Computed values

Crystal, Space group, Method, Remark, Magnetic moment [μB/atom]
NbHf₄C₅, R-3m, GGA-PBEsol, -, 0.00
ordered ZnSn₀.₅Ge₀.₅As₂, I-4, r2SCAN+rVV10, -, 0.00
GdYO2, P63/mmc, BEEF-vdW, -, 0.00
InCu₂Sc₆, Immm, r²SCAN, the magnetic order is undecided, 0.09
Nd₂BaS₄, Pnma, r2SCAN+rVV10, 4f moments left out, 0.00
Mo₁₆ScY₁₅O₄₈, Cm, r2SCAN+U, -, 0.00
Cd8Zn23MnTe32, P-42m, r2SCAN+rVV10, the magnetic order is undecided, 0.08
metaarsenious acid (HAsO₂), Pna2₁, HSE, -, 0.00